compound & space group & theory & result \\
\hline
Ni$_7$CoNb$_3$ & Cm, no. 8 & GGA-PBE & volume 12.6 Å³ per atom \\
CsTl3Sn2Cl12 & P-4m2 & PET-OMat-S (machine-learned potential) & highest zone-centre vibration of the computed cell 293.0 cm⁻¹; energy of mixing from Tl2SnCl6 and Cs2SnCl6 in the Fm-3m structure 2.641 meV/atom \\